bare C54-TiSi2(001), surface Ti atom (bonded to 8 Si, and to C of the adsorbate; level with the adsorbate-free surface's top heavy atom; one of 2 alike) beside intact adsorbed C2H4, coverage 0.64 per nm² by RPBE ΔSCF on r2SCAN+rVV10 geometries (remark: its lab check passed, but had no case like this; the thin slab distorts; the surface is metastable, as it has a lower form; its calibration, in a metal, may not carry over) => Ti 2p3/2 core-level binding energy relative to E$_F$ (calibrated against one experimental peak) 453.75 eV
bare TiN(100), surface Ti atom (bonded to 5 N, and to Cl of the adsorbate; 0.1 Å above the adsorbate-free surface's top heavy atom) beside the adsorbed product of the step HfCl4 → HfCl3* + Cl*, coverage 0.86 per nm² by RPBE ΔSCF on r2SCAN+rVV10 geometries (remark: its lab check passed, but had no case like this; the program warned about the relaxation's electronic state; its calibration, in a metal, may not carry over; the product may have lower forms) => Ti 2p3/2 core-level binding energy relative to E$_F$ (calibrated against one experimental peak) 455.20 eV